Relaxed structures from a DFT study of Er on Al's site in Al4Sb3As (P-43m)

They can include metastable forms and reference structures, such as a clean host or a free molecule. Learned potentials proposed many of the starting structures, and made any amorphous part.

A periodic cell (Al23As6ErSb18), relaxed in r2SCAN+rVV10:
48
Lattice="-6.0351 -6.0351 6.0351 -6.0351 6.0351 6.0351 -6.0351 0 -12.0703" pbc="T T T"
Al -10.608 -1.402 -7.479
Al -7.496 1.502 -7.484
Sb -8.943 -2.867 -6.052
As -6.025 0.061 -6.06
As -12.073 0.015 -6.021
Sb -9.066 3.044 -6.013
Er -10.71 -4.72 -4.71
Al -13.519 -1.408 -4.55
Al -7.42 -1.354 -4.562
Al -10.624 1.459 -4.585
Al -4.593 1.476 -4.617
Sb -3.071 -0.001 -3.067
Sb -6.04 -2.993 -3.002
Sb -15.096 0.029 -2.969
Sb -9.05 0.032 -3.003
Sb -12.062 3.037 -3.029
Sb -12.064 -2.891 -2.92
Al -10.597 -1.367 -1.368
Al -4.589 -1.442 -1.44
Al -13.492 1.495 -1.429
Al -7.484 1.475 -1.438
Al -10.626 4.581 -1.412
Sb -9.03 -2.981 0.029
As -6.043 0.001 -0.016
Sb -9.073 3 0.031
As -12.077 0.048 0.053
Al -4.59 1.434 1.4
Al -13.497 -1.446 1.477
Al -7.464 -1.422 1.475
Al -10.624 1.455 1.501
Al -7.501 4.58 1.453
Sb -12.044 -3.017 3.031
Sb -9.047 0.003 3.05
Sb -3.018 0.039 2.999
Sb -6.05 2.962 2.965
Sb -6.033 -2.999 3.051
Sb -14.974 -0.043 3.164
Al -7.566 -4.586 4.523
Al -4.617 4.519 4.525
Al -10.614 -1.44 4.615
Al -7.484 1.461 4.611
Al -13.461 1.482 4.665
As -6.292 5.806 5.807
Sb -9.127 2.963 6.048
Sb -9.036 -3 6.057
As -12.065 -0.015 6.081
Al -10.659 1.425 7.531
Al -7.575 4.518 7.481

A periodic cell (Al23As6ErSb18, charge +2), relaxed in r2SCAN+rVV10 with forces of up to 0.16 eV/Å left:
48
Lattice="-6.0351 -6.0351 6.0351 -6.0351 6.0351 6.0351 -6.0351 0 -12.0703" pbc="T T T"
Sb -9.077 -0.021 -8.958
Al -7.409 1.499 -7.52
Sb -8.635 -2.55 -6.339
As -5.883 0.156 -6.077
Sb -9.013 3.014 -6.031
As -12.162 0.046 -5.932
Er -10.51 -4.578 -5.291
Al -10.581 1.439 -4.594
Al -13.535 -1.464 -4.465
Al -7.256 -1.208 -4.542
Sb -11.941 -3.066 -3.13
Sb -3.085 -0.04 -3.051
Sb -9.035 0.01 -3.015
Sb -12.023 3.036 -3.019
Sb -6.023 3.016 -2.982
Sb -15.161 -0.008 -2.899
Al -10.582 -1.492 -1.474
Al -10.567 4.668 -1.491
Al -4.635 -1.436 -1.434
Al -13.42 1.372 -1.448
Al -7.48 1.457 -1.435
Sb -8.967 -2.991 -0.005
As -12.019 -0.05 0.009
As -6.059 -0.014 0.019
Sb -9.062 3.037 -0.034
Al -10.586 1.441 1.423
Al -7.509 4.565 1.449
Al -10.553 -4.477 1.455
Al -13.497 -1.449 1.488
Al -7.477 -1.429 1.497
Al -4.651 1.415 1.453
Sb -15.077 0.097 2.934
Sb -6.114 2.944 3.019
Sb -12.062 3.003 2.977
Sb -6.088 -3.07 3.097
Sb -9.074 -0.016 3.057
Al -7.61 -4.646 4.608
Al -10.642 -1.464 4.645
Al -13.499 1.434 4.582
Al -7.553 1.445 4.645
Al -4.653 4.45 4.594
Al -4.785 -1.399 4.669
As -6.344 5.736 5.903
Sb -9.065 -3.035 6.123
As -12.102 -0.024 6.064
Sb -9.2 2.948 6.055
Al -10.694 1.39 7.545
Al -7.638 4.455 7.556

A periodic cell (Al23As6ErSb18, charge -2), relaxed in r2SCAN+rVV10 with forces of up to 0.18 eV/Å left:
48
Lattice="-6.0351 -6.0351 6.0351 -6.0351 6.0351 6.0351 -6.0351 0 -12.0703" pbc="T T T"
Sb -9.01 0.046 -9.067
Al -10.563 -1.41 -7.466
Al -7.423 1.512 -7.496
Sb -9.006 -2.921 -5.973
As -12.053 0.013 -6.004
As -5.997 0.039 -6.039
Sb -8.999 3.021 -5.995
Er -10.991 -4.917 -5.051
Al -7.434 -1.372 -4.564
Al -10.603 1.462 -4.571
Al -4.584 1.473 -4.578
Al -13.503 -1.442 -4.521
Sb -11.978 -2.977 -3.014
Sb -6.017 -2.974 -2.983
Sb -9.025 0.041 -2.976
Sb -2.991 0.118 -2.969
Sb -12.023 3.027 -2.966
Sb -15.089 0.022 -2.941
Al -10.632 -1.381 -1.409
Al -4.531 -1.429 -1.447
Al -13.516 1.519 -1.387
Al -7.453 1.497 -1.424
Al -10.55 4.657 -1.444
Sb -9.063 -2.95 0.045
As -12.084 0.041 0.047
As -6.021 -0.002 -0.035
Sb -9.05 3.037 0.038
Al -4.561 1.42 1.38
Al -13.546 -1.359 1.527
Al -7.466 -1.403 1.463
Al -10.629 1.468 1.484
Al -7.511 4.61 1.519
Sb -6.022 2.922 2.946
Sb -12.065 -2.972 3.03
Sb -6.02 -2.946 3.03
Sb -9.051 0.024 3.047
Sb -15.09 0.16 3.043
Al -4.539 4.421 4.522
Al -10.654 -1.395 4.626
Al -7.468 1.465 4.627
Al -7.42 -4.449 4.679
Al -13.51 1.505 4.659
As -6.492 5.468 5.601
Sb -9.077 -2.944 6.05
As -12.127 0.014 6.093
Sb -9.146 2.915 6.084
Al -10.693 1.402 7.555
Al -7.569 4.43 7.552

A periodic cell (Al23As6ErSb18, charge -2, atomic moments summing to 0.5 μB), relaxed in r2SCAN+rVV10 with forces of up to 0.13 eV/Å left:
48
Lattice="-6.0351 -6.0351 6.0351 -6.0351 6.0351 6.0351 -6.0351 0 -12.0703" pbc="T T T"
Sb -9.031 0.03 -9.073
Al -10.567 -1.419 -7.462
Al -7.476 1.509 -7.494
As -6.021 0.039 -6.081
Sb -8.963 -2.928 -6.005
As -12.042 0.006 -6.012
Sb -9.039 3.04 -6.002
Er -10.876 -4.817 -4.852
Al -7.412 -1.381 -4.579
Al -10.598 1.461 -4.571
Al -4.614 1.475 -4.641
Al -13.492 -1.424 -4.536
Sb -3.078 0.016 -3.094
Sb -6.021 -2.992 -2.993
Sb -15.076 0.021 -2.962
Sb -9.021 0.024 -2.999
Sb -12.037 3.033 -3.015
Sb -12.026 -2.926 -2.936
Al -10.573 4.608 -1.451
Al -4.544 -1.458 -1.441
Al -10.598 -1.369 -1.381
Al -13.484 1.5 -1.411
Al -7.454 1.465 -1.434
Sb -9.029 -2.981 0.023
As -6.021 -0.031 -0.025
Sb -9.046 3.008 0.014
As -12.066 0.046 0.057
Al -4.575 1.408 1.392
Al -13.513 -1.412 1.508
Al -7.453 -1.434 1.471
Al -10.609 1.47 1.488
Al -7.48 4.571 1.47
Sb -12.046 -3.016 3.027
Sb -6.004 -2.992 3.039
Sb -9.037 0.001 3.038
Sb -6.02 2.94 2.965
Sb -15.023 0.063 3.091
Al -7.574 -4.543 4.493
Al -4.578 4.504 4.533
Al -10.609 -1.442 4.61
Al -7.457 1.432 4.612
Al -13.468 1.473 4.653
As -6.418 5.7 5.661
Sb -9.036 -2.994 6.058
As -12.064 -0.026 6.075
Sb -9.101 2.932 6.061
Al -10.65 1.396 7.528
Al -7.542 4.507 7.499

A periodic cell (Al23As6ErSb18, charge -4), relaxed in r2SCAN+rVV10 with forces of up to 0.16 eV/Å left:
48
Lattice="-6.0351 -6.0351 6.0351 -6.0351 6.0351 6.0351 -6.0351 0 -12.0703" pbc="T T T"
Al -7.208 -1.301 -10.503
Sb -9.029 -0.001 -9.074
Al -7.44 1.475 -7.552
Al -10.539 -1.408 -7.446
As -6.031 -0.036 -6.117
As -12.046 0.016 -6.018
Sb -8.968 2.948 -5.996
Sb -9.089 -3.038 -5.93
Er -11.205 -5.125 -5.228
Al -4.676 1.45 -4.67
Al -7.455 -1.452 -4.606
Al -13.48 -1.41 -4.509
Al -10.59 1.438 -4.549
Sb -11.973 -3.054 -3.083
Sb -3.095 0.087 -3.09
Sb -6.003 -3 -2.976
Sb -15.071 0.011 -2.959
Sb -9.021 -0.017 -2.984
Sb -12.032 2.937 -2.919
Al -10.52 4.557 -1.461
Al -4.468 -1.475 -1.412
Al -10.663 -1.446 -1.442
Al -7.454 1.454 -1.425
Al -16.557 -1.429 -1.325
Al -13.534 1.469 -1.347
Sb -9.064 -2.991 0.018
As -6 -0.031 -0.041
As -12.092 -0.027 0.072
Sb -8.995 3.005 0.071
Al -7.464 -1.411 1.442
Al -4.579 1.405 1.426
Al -10.626 1.441 1.473
Al -13.566 -1.439 1.552
Al -7.438 4.605 1.551
Sb -12.051 -3.012 3.049
Sb -5.972 -2.929 2.987
Sb -15.189 0.096 2.95
Sb -5.928 2.995 3.042
Sb -9.031 0.015 3.051
Al -7.596 -4.367 4.465
Al -10.641 -1.402 4.632
Al -13.572 1.438 4.566
Al -7.455 1.486 4.63
As -6.773 5.535 5.208
Sb -9.083 -2.932 6.095
As -12.111 0.025 6.059
Sb -8.958 3.039 6.191
Al -10.606 1.42 7.498

A periodic cell (Al23As6ErSb18, charge -4, atomic moments summing to 0.7 μB), relaxed in r2SCAN+rVV10 with forces of up to 0.14 eV/Å left:
48
Lattice="-6.0351 -6.0351 6.0351 -6.0351 6.0351 6.0351 -6.0351 0 -12.0703" pbc="T T T"
Al -7.342 -1.365 -10.471
Sb -9.062 0.035 -9.027
Al -7.454 1.509 -7.515
Al -10.551 -1.452 -7.418
As -6.03 0 -6.086
As -12.051 -0.003 -6.02
Sb -8.992 2.998 -5.975
Sb -9.067 -3.041 -5.921
Er -11.157 -5.137 -5.148
Al -7.449 -1.427 -4.598
Al -10.607 1.445 -4.572
Al -4.625 1.447 -4.636
Al -13.462 -1.452 -4.532
Sb -11.97 -3.048 -3.055
Sb -5.991 -2.984 -2.978
Sb -15.042 0.035 -3.008
Sb -9.024 0.006 -2.996
Sb -3.03 0.101 -3.049
Sb -12.003 2.986 -2.936
Al -16.529 -1.413 -1.376
Al -10.649 -1.421 -1.44
Al -4.475 -1.449 -1.423
Al -13.524 1.496 -1.379
Al -7.452 1.475 -1.442
Al -10.522 4.62 -1.446
As -6.01 -0.004 -0.051
Sb -9.053 -2.967 0.031
As -12.081 0.005 0.048
Sb -9.01 3.023 0.058
Al -4.581 1.423 1.41
Al -13.544 -1.392 1.542
Al -7.451 -1.398 1.45
Al -10.613 1.443 1.48
Al -7.447 4.594 1.531
Sb -12.035 -2.988 3.032
Sb -5.984 -2.945 2.999
Sb -15.129 0.122 2.994
Sb -5.914 3.003 3.029
Sb -9.015 0.036 3.065
Al -7.479 -4.419 4.571
Al -10.627 -1.402 4.63
Al -13.529 1.467 4.606
Al -7.436 1.521 4.643
As -6.714 5.426 5.346
Sb -9.067 -2.96 6.069
As -12.108 0.019 6.064
Sb -9.011 3.02 6.176
Al -10.635 1.432 7.492

A periodic cell (Al23As6ErSb18, charge -3, atomic moments summing to 0.3 μB), relaxed in r2SCAN+rVV10 with forces of up to 0.17 eV/Å left:
48
Lattice="-6.0351 -6.0351 6.0351 -6.0351 6.0351 6.0351 -6.0351 0 -12.0703" pbc="T T T"
Sb -9.013 0.052 -9.073
Al -10.556 -1.397 -7.466
Al -7.415 1.51 -7.512
Al -10.548 4.466 -7.491
As -5.999 0.024 -6.055
Sb -9.053 -2.96 -5.958
As -12.061 0.018 -6.013
Sb -8.985 2.99 -5.987
Er -11.085 -4.998 -5.121
Al -7.444 -1.4 -4.587
Al -10.602 1.448 -4.564
Al -4.593 1.464 -4.59
Al -13.511 -1.418 -4.513
Al -13.54 4.479 -4.494
Sb -11.981 -2.995 -3.046
Sb -6.012 -2.973 -2.984
Sb -9.021 0.023 -2.978
Sb -2.992 0.132 -2.971
Sb -15.095 0.036 -2.941
Sb -12.018 2.999 -2.948
Al -10.536 4.638 -1.455
Al -10.644 -1.403 -1.424
Al -4.509 -1.434 -1.439
Al -13.529 1.516 -1.368
Al -7.455 1.497 -1.426
Sb -9.066 -2.961 0.034
As -12.091 0.027 0.048
As -6.021 -0.011 -0.044
Sb -9.038 3.037 0.048
Al -7.47 -1.4 1.45
Al -4.572 1.42 1.381
Al -13.551 -1.382 1.532
Al -10.633 1.469 1.475
Al -7.498 4.611 1.538
Sb -12.059 -2.984 3.028
Sb -6.012 -2.927 3.014
Sb -9.054 0.023 3.041
Sb -15.124 0.151 2.997
Sb -5.993 2.945 2.976
Al -10.66 -1.392 4.623
Al -13.535 1.491 4.624
Al -7.471 1.467 4.623
Al -7.41 -4.41 4.686
As -6.594 5.432 5.495
Sb -9.091 -2.924 6.061
As -12.139 0.011 6.079
Sb -9.112 2.936 6.117
Al -10.696 1.401 7.54

A periodic cell (Al23As6ErSb18, charge -3, atomic moments summing to 0.9 μB), relaxed in r2SCAN+rVV10 with forces of up to 0.14 eV/Å left:
48
Lattice="-6.0351 -6.0351 6.0351 -6.0351 6.0351 6.0351 -6.0351 0 -12.0703" pbc="T T T"
Al -7.456 -1.413 -10.524
Sb -9.074 0.041 -9.023
Al -7.489 1.531 -7.495
Al -10.57 -1.437 -7.405
As -6.037 0.049 -6.097
As -12.057 0.007 -6.006
Sb -9.047 3.039 -5.98
Sb -8.999 -2.975 -5.944
Er -10.992 -4.938 -4.946
Al -7.412 -1.381 -4.59
Al -10.62 1.461 -4.563
Al -4.637 1.483 -4.649
Al -13.468 -1.43 -4.521
Sb -3.101 0.035 -3.103
Sb -12.003 -2.977 -2.967
Sb -6.011 -2.978 -2.978
Sb -15.055 0.045 -2.982
Sb -9.037 0.011 -3.01
Sb -12.032 3.022 -2.977
Al -16.609 -1.471 -1.476
Al -10.619 -1.387 -1.391
Al -4.524 -1.45 -1.412
Al -13.497 1.505 -1.382
Al -7.481 1.471 -1.439
Al -10.569 4.626 -1.448
Sb -9.025 -2.973 0.035
As -6.037 -0.008 -0.033
Sb -9.046 3.024 0.033
As -12.075 0.029 0.067
Al -4.596 1.412 1.409
Al -13.535 -1.402 1.533
Al -7.456 -1.405 1.484
Al -10.614 1.468 1.496
Al -7.473 4.581 1.492
Sb -12.047 -3.002 3.044
Sb -5.998 -2.968 3.047
Sb -5.996 2.97 2.994
Sb -9.035 0.03 3.071
Sb -15.062 0.09 3.072
Al -7.599 -4.498 4.474
Al -10.619 -1.427 4.63
Al -13.478 1.471 4.64
Al -7.457 1.489 4.651
As -6.539 5.637 5.525
Sb -9.046 -2.983 6.083
As -12.076 -0.009 6.081
Sb -9.059 2.998 6.143
Al -10.65 1.425 7.522

A periodic cell (Al23As6ErSb18, charge -1, atomic moments summing to 0.2 μB), relaxed in r2SCAN+rVV10:
48
Lattice="-6.0351 -6.0351 6.0351 -6.0351 6.0351 6.0351 -6.0351 0 -12.0703" pbc="T T T"
Al -10.597 -1.414 -7.467
Al -7.494 1.512 -7.482
As -6.031 0.058 -6.055
Sb -8.946 -2.885 -6.034
As -12.069 0.013 -6.013
Sb -9.059 3.054 -6.006
Er -10.787 -4.734 -4.786
Al -7.425 -1.353 -4.56
Al -10.63 1.477 -4.587
Al -4.599 1.476 -4.614
Al -13.496 -1.441 -4.54
Sb -3.06 0.019 -3.06
Sb -6.043 -2.983 -2.994
Sb -15.086 0.014 -2.965
Sb -9.055 0.038 -3.006
Sb -12.058 3.05 -3.018
Sb -12.033 -2.911 -2.909
Al -4.582 -1.435 -1.447
Al -10.601 -1.346 -1.359
Al -13.495 1.5 -1.424
Al -7.477 1.47 -1.439
Al -10.61 4.625 -1.426
Sb -9.04 -2.971 0.032
As -6.036 -0.002 -0.023
Sb -9.073 3.015 0.016
As -12.076 0.065 0.059
Al -4.582 1.434 1.393
Al -13.523 -1.393 1.497
Al -7.466 -1.42 1.469
Al -10.622 1.472 1.503
Al -7.503 4.585 1.454
Sb -12.059 -2.997 3.025
Sb -6.026 -2.995 3.046
Sb -9.045 0.011 3.045
Sb -3.013 0.042 2.998
Sb -6.053 2.946 2.952
Sb -15.012 0.058 3.135
Al -7.546 -4.563 4.539
Al -4.609 4.489 4.515
Al -10.616 -1.432 4.614
Al -7.473 1.46 4.619
Al -13.457 1.483 4.683
As -6.328 5.748 5.764
Sb -9.133 2.95 6.043
Sb -9.034 -2.998 6.053
As -12.06 -0.015 6.091
Al -10.65 1.419 7.541
Al -7.582 4.499 7.484

A periodic cell (Al23As6ErSb18, charge +1, atomic moments summing to 0.5 μB), relaxed in r2SCAN+rVV10:
48
Lattice="-6.0351 -6.0351 6.0351 -6.0351 6.0351 6.0351 -6.0351 0 -12.0703" pbc="T T T"
Sb -9.071 0.02 -9.031
Al -7.44 1.489 -7.52
Sb -8.701 -2.647 -6.259
As -5.937 0.113 -6.074
As -12.123 0.03 -5.976
Sb -9.03 3.021 -6.043
Er -10.55 -4.615 -5.088
Al -10.59 1.445 -4.603
Al -13.53 -1.447 -4.507
Al -7.302 -1.263 -4.537
Sb -11.981 -3.012 -3.059
Sb -3.086 -0.023 -3.054
Sb -9.038 0.017 -3.014
Sb -12.037 3.022 -3.029
Sb -6.024 3.015 -2.994
Sb -15.14 -0.003 -2.932
Al -13.432 1.394 -1.456
Al -10.594 4.621 -1.463
Al -10.587 -1.453 -1.444
Al -4.609 -1.454 -1.432
Al -7.481 1.457 -1.434
Sb -8.994 -2.986 0.009
As -12.037 -0.027 0.024
As -6.051 -0.016 0.002
Sb -9.067 3.019 -0.01
Al -10.584 -4.511 1.438
Al -10.603 1.444 1.449
Al -4.622 1.426 1.422
Al -13.506 -1.454 1.48
Al -7.47 -1.432 1.492
Al -7.515 4.57 1.454
Sb -15.048 0.04 3.025
Sb -9.068 -0.011 3.045
Sb -6.089 2.948 2.986
Sb -12.059 3.012 3.007
Sb -6.063 -3.05 3.082
Al -7.599 -4.627 4.572
Al -10.637 -1.451 4.623
Al -4.689 -1.379 4.609
Al -7.525 1.445 4.62
Al -13.489 1.452 4.611
Al -4.652 4.473 4.561
As -6.327 5.759 5.875
Sb -9.06 -3.011 6.083
As -12.098 -0.025 6.067
Sb -9.162 2.943 6.058
Al -10.682 1.398 7.532
Al -7.619 4.47 7.533

A periodic cell (Al23As6ErSb18, charge +1, atomic moments summing to 0.5 μB), relaxed in r2SCAN+rVV10 with forces of up to 0.12 eV/Å left:
48
Lattice="-6.0351 -6.0351 6.0351 -6.0351 6.0351 6.0351 -6.0351 0 -12.0703" pbc="T T T"
Er -5.681 0.384 -9.615
Sb -8.966 -0.014 -9.033
Al -7.494 1.666 -7.452
Al -10.58 -1.476 -7.374
As -5.99 0.063 -6.156
As -12.031 0.061 -6.026
Sb -9.086 3.123 -5.99
Sb -9.139 -3.13 -5.831
Al -7.481 -1.419 -4.677
Al -4.55 1.478 -4.65
Al -13.499 -1.372 -4.592
Al -10.609 1.5 -4.557
Sb -6.012 -2.937 -3.057
Sb -2.998 0.031 -3.089
Sb -8.982 0.066 -3.051
Sb -11.965 -2.822 -3.024
Sb -15.04 0.072 -3.005
Sb -12.079 3.115 -3.015
Al -4.565 -1.386 -1.505
Al -7.396 1.471 -1.482
Al -10.533 -1.329 -1.414
Al -13.53 1.519 -1.362
Al -10.442 4.598 -1.42
Sb -9.001 -2.969 -0.012
As -5.983 0.015 -0.016
As -12.003 0.079 0.006
Sb -8.966 2.992 0.012
Al -13.415 -1.415 1.421
Al -7.43 -1.418 1.441
Al -4.529 1.434 1.425
Al -7.431 4.604 1.434
Al -10.588 1.492 1.48
Sb -11.997 -2.994 2.991
Sb -5.981 -2.967 3.026
Sb -9.009 0.011 3.003
Sb -14.889 0.119 2.976
Sb -5.978 3.002 2.967
Al -7.505 -4.543 4.52
Al -7.419 1.451 4.541
Al -10.571 -1.426 4.59
Al -13.41 1.528 4.627
Sb -9.153 2.915 5.908
As -6.15 5.952 5.862
Sb -9.003 -2.99 6.048
As -12.031 0.009 6.037
Al -7.626 4.449 7.291
Al -10.63 1.442 7.509
Al -10.611 -1.431 10.546

A periodic cell (Al47As12ErSb36, charge +1, atomic moments summing to 0.5 μB), relaxed in r2SCAN+rVV10:
96
Lattice="6.0351 12.0703 6.0351 6.0351 6.0351 -12.0703 -6.0351 12.0703 -6.0351" pbc="T T T"
Er 1.294 19.518 -16.759
Sb 0.003 15.11 -15.096
Al 1.462 16.667 -13.518
Sb 3.042 9.048 -12.073
As 0.01 12.082 -12.086
Sb 3.025 15.093 -12.076
As 0.011 18.121 -12.072
Sb 3.036 21.148 -12.056
Al 4.574 10.653 -10.614
Al 1.451 13.525 -10.645
Al -1.439 16.672 -10.639
Al 4.593 16.664 -10.634
Al 1.457 19.565 -10.628
Al 4.604 22.715 -10.612
Sb 3.03 6.046 -9.062
Sb 0.006 9.069 -9.061
Sb 2.997 12.096 -9.055
Sb 0.02 15.102 -9.088
Sb 6.029 15.09 -9.062
Sb 3.032 18.118 -9.062
Sb 6.054 21.139 -9.052
Sb -3.013 12.078 -9.048
Sb 3.021 24.161 -9.049
Sb 5.959 9.212 -8.89
Al 4.567 7.491 -7.455
Al 1.449 10.63 -7.484
Al -1.41 13.533 -7.512
Al 4.581 13.522 -7.485
Al 1.463 16.658 -7.506
Al 7.469 16.657 -7.491
Al 4.602 19.561 -7.492
Al 1.457 22.704 -7.487
Al 7.502 22.699 -7.48
Al 4.596 25.604 -7.489
Al 7.503 10.702 -7.405
Sb -2.873 15.209 -6.089
As 0.042 18.135 -6.072
Sb 3.02 3.029 -6.037
As -0.003 6.048 -6.037
Sb -3.016 9.069 -6.043
Sb 2.996 9.058 -6.019
As 0.011 12.084 -6.039
As 6.01 12.106 -5.992
Sb 8.989 15.039 -6.049
Sb 3.023 15.104 -6.037
As 6.042 18.116 -6.039
Sb 3.044 21.146 -6.05
Al 1.431 7.486 -4.588
Al -1.436 10.631 -4.594
Al 4.576 10.621 -4.583
Al 1.455 13.524 -4.592
Al 7.445 13.521 -4.554
Al 10.544 16.585 -4.615
Al -1.37 16.727 -4.581
Al 4.593 16.668 -4.59
Al 1.484 19.549 -4.632
Al 7.486 19.559 -4.59
Al 4.598 22.716 -4.594
Sb -0.006 21.073 -3.088
Sb 0.012 3.013 -3.008
Sb -3.006 6.043 -3.02
Sb 3.022 6.057 -3.044
Sb -0.001 9.059 -3.02
Sb 6.043 9.068 -3.021
Sb 3.019 12.083 -3.013
Sb 0.031 15.113 -3.015
Sb 6.03 15.117 -2.995
Sb -3.007 18.112 -3.018
Sb 3.03 18.124 -3.026
Sb -2.921 12.06 -2.937
Al 1.472 4.608 -1.461
Al 4.595 7.489 -1.468
Al 1.446 10.628 -1.455
Al -1.443 19.557 -1.453
Al 4.593 19.567 -1.452
Al 1.432 22.622 -1.532
Al -1.439 7.484 -1.447
Al -1.4 13.549 -1.418
Al 4.586 13.524 -1.442
Al 1.468 16.68 -1.443
Al 7.49 16.679 -1.442
As 0.007 6.039 0
Sb 3.015 9.05 -0.019
As 0.012 12.079 0.001
As 6.039 12.077 -0.005
Sb 3.026 15.103 0.008
As 0.011 18.125 0.001
Al 1.452 7.481 1.445
Al 4.587 10.617 1.421
Al 1.434 13.526 1.426
Al 7.489 13.516 1.442
Al 1.456 19.564 1.448
Al 4.604 16.659 1.453
Sb 2.968 12.049 2.957
Al 4.517 13.485 4.504
As 5.821 11.845 5.813

A periodic cell (Al47As12ErSb36), relaxed in r2SCAN+rVV10:
96
Lattice="6.0351 12.0703 6.0351 6.0351 6.0351 -12.0703 -6.0351 12.0703 -6.0351" pbc="T T T"
Sb -0.001 15.099 -15.095
Al 1.456 16.647 -13.501
Sb 3.029 9.045 -12.068
As 0.003 12.071 -12.075
Sb 3.019 15.072 -12.064
As 0.005 18.11 -12.071
Sb 3.026 21.137 -12.055
Al 4.578 10.639 -10.611
Al 1.45 13.512 -10.631
Al -1.444 16.661 -10.628
Al 4.584 16.659 -10.63
Al 1.451 19.558 -10.622
Al 4.594 22.704 -10.609
Sb 3.026 6.038 -9.06
Sb 0.001 9.057 -9.052
Sb 2.999 12.078 -9.052
Sb 0.014 15.085 -9.08
Sb 6.022 15.081 -9.06
Sb 3.024 18.108 -9.058
Sb -3.026 12.073 -9.043
Sb 6.044 21.13 -9.048
Sb 3.019 24.15 -9.045
Sb 5.989 9.169 -8.931
Al 4.573 7.493 -7.464
Al 1.444 10.626 -7.48
Al -1.424 13.528 -7.501
Al 4.58 13.515 -7.482
Al 1.457 16.647 -7.5
Al 7.463 16.65 -7.488
Al 4.591 19.559 -7.487
Al 1.45 22.697 -7.483
Al 7.492 22.693 -7.476
Al 4.592 25.598 -7.482
Al 7.496 10.68 -7.421
As 11.85 17.878 -6.253
Sb -2.886 15.212 -6.09
As 0.041 18.122 -6.064
Sb 3.017 3.021 -6.034
Sb -3.026 9.064 -6.035
Sb 2.994 9.051 -6.026
As 0.001 12.075 -6.032
As 6.008 12.084 -5.999
Sb 8.984 15.028 -6.049
Sb 3.019 15.09 -6.035
As 6.034 18.108 -6.035
Sb 3.036 21.142 -6.041
Er -4.68 13.434 -4.699
Al 1.441 7.479 -4.591
Al -1.43 10.612 -4.58
Al 4.572 10.612 -4.581
Al 1.45 13.523 -4.585
Al 7.444 13.505 -4.556
Al 10.538 16.577 -4.612
Al -1.38 16.718 -4.576
Al 4.588 16.662 -4.586
Al 1.482 19.543 -4.626
Al 7.482 19.555 -4.587
Al 4.593 22.707 -4.581
Sb -0.014 21.064 -3.087
Sb 0.002 3.011 -3.005
Sb -3.016 6.038 -3.016
Sb 3.019 6.047 -3.04
Sb 0.009 9.036 -3.019
Sb 6.037 9.056 -3.018
Sb 3.015 12.073 -3.014
Sb 0.017 15.102 -3.01
Sb 6.03 15.106 -3.001
Sb -3.014 18.107 -3.017
Sb 3.026 18.115 -3.016
Sb -2.912 12.027 -2.913
Al 1.462 4.607 -1.461
Al 4.59 7.48 -1.457
Al 1.443 10.623 -1.453
Al 1.421 22.612 -1.53
Al -1.444 7.481 -1.446
Al -1.405 13.543 -1.406
Al 4.584 13.524 -1.444
Al 1.462 16.669 -1.442
Al 7.488 16.671 -1.442
Al -1.45 19.551 -1.45
Al 4.587 19.563 -1.442
As 0.004 6.033 0.002
Sb 3.012 9.045 -0.015
As 0.012 12.069 0.009
As 6.035 12.072 -0.001
Sb 3.023 15.094 0.007
As 0.002 18.11 0.002
As 6.03 18.106 0.002
Al 1.45 7.483 1.448
Al 4.582 10.615 1.427
Al 1.432 13.528 1.432
Al 7.482 13.52 1.448
Al 1.449 19.556 1.45
Al 4.593 16.658 1.457
Sb 2.963 12.045 2.963
Al 4.511 13.489 4.512

A periodic cell (Al23As6ErSb18, charge +1, net moment 1 μB), relaxed in HSE06 with forces of up to 0.10 eV/Å left:
48
Lattice="-6.0351 -6.0351 6.0351 -6.0351 6.0351 6.0351 -6.0351 0 -12.0703" pbc="T T T"
Sb -9.062 0.011 -9.029
Al -7.455 1.494 -7.508
Sb -8.682 -2.625 -6.293
As -5.94 0.112 -6.077
As -12.124 0.031 -5.976
Sb -9.042 3.025 -6.033
Er -10.556 -4.597 -5.07
Al -10.595 1.449 -4.594
Al -13.537 -1.45 -4.512
Al -7.302 -1.263 -4.533
Sb -3.079 -0.03 -3.054
Sb -12.003 -2.995 -3.034
Sb -9.04 0.018 -3.013
Sb -12.041 3.027 -3.021
Sb -6.019 3.01 -2.999
Sb -15.141 -0.003 -2.945
Al -13.432 1.384 -1.464
Al -10.589 4.611 -1.455
Al -4.61 -1.456 -1.438
Al -10.584 -1.449 -1.439
Al -7.48 1.459 -1.439
Sb -9 -2.99 0.007
As -12.036 -0.023 0.031
As -6.051 -0.016 0.003
Sb -9.063 3.011 -0.006
Al -10.579 -4.519 1.441
Al -4.62 1.426 1.427
Al -13.503 -1.463 1.481
Al -7.477 -1.436 1.49
Al -10.599 1.448 1.459
Al -7.512 4.568 1.45
Sb -15.034 0.023 3.04
Sb -9.068 -0.014 3.047
Sb -6.09 2.95 2.984
Sb -12.064 3.01 3.009
Sb -6.07 -3.045 3.076
Al -7.599 -4.626 4.565
Al -10.633 -1.458 4.62
Al -4.699 -1.378 4.599
Al -7.527 1.447 4.612
Al -13.489 1.454 4.616
Al -4.647 4.472 4.55
As -6.323 5.759 5.869
Sb -9.158 2.945 6.049
Sb -9.058 -3.018 6.081
As -12.088 -0.022 6.068
Al -10.678 1.411 7.534
Al -7.617 4.464 7.525
